gamma-TeO2 | r2SCAN (remark: signs depend on the cell's orientation) | piezoelectric strain coefficient (d14) -3.3 pC/N | piezoelectric strain coefficient (d25) 12.6 pC/N | piezoelectric strain coefficient (d36) 0.8 pC/N